cubic perovskite CsCdF3 (Pm-3m), neutral Cd vacancy, 40-atom cell
functional: r²SCAN
computed gap between filled and empty levels: 0.000 eV

CaCdBr4 (P2/m), sheet, 3 layers
functional: LDA
ionization energy: 7.63 eV

intermetallic PtNi2Cu2Al5 (P3m1, no. 156), neutral Al-on-Cu antisite (AlCu) (next to 7 Al, 3 Cu and 1 Pt), relative to the pure elements, supercell of 30 atoms
functional: r²SCAN
remark: doubtful: it includes the strain energy of another functional's geometry
defect formation energy: -0.16 eV

SnSi3C4 (P3m1), neutral C vacancy (site 2 of 4), 32-atom cell, from the pure elements
functional: PBE+D3(BJ)
remark: doubtful: it includes the strain energy of another functional's geometry
defect formation energy: 0.01 eV

C2N2Nb3V (P3m1, no. 156)
functional: r2SCAN+rVV10
density of states within about 0.4 eV of the Fermi level: 0.529 states/eV per atom

Ge4SSeTe2 (Pm), As substituting for Se, 1 in 4
functional: optB88-vdW
remark: doubtful: it includes the strain energy of another functional's geometry
substitution energy: 0.94 eV

In2Al3As5 (indium aluminum arsenide) (C2, no. 5), neutral As vacancy (VAs) (site 3 of 3), periodic cell with 40 atoms
functional: PBE
remark: doubtful
net spin moment of the cell: 0.928 μB
largest spin moment on one atom: 0.068 μB

intermetallic Cu2AgSn (Fm-3m, no. 225)
functional: r²SCAN
volume: 15.6 Å³/atom

Ta2NbN3 (P-62c), (10-10) surface, 13.5 Å film
functional: PBEsol
surface energy: 3.45 J/m2

BCT-OZn, (100) face, film thickness 5.6 Å
functional: HSE06@PBE
electron affinity: 3.85 eV
experiment: OZn (P63mc): electron affinity = 4.3 eV (n-type)

C (Fd-3m)
functional: LDA
computed band gap: 4.18 eV
experiment: band gap = 5.5 eV (diamond, 300 K)

Mg2CdHg2S5 (magnesium cadmium mercury sulfide) (I-4m2, no. 119)
functional: PBE+D3
hole mass (harmonic mean over directions): 0.384 m_e
shear modulus (Hill average): 14.28 GPa
Young's modulus (Hill average): 39.65 GPa
elastic constant C11: 85.44 GPa
elastic constant C12: 41.53 GPa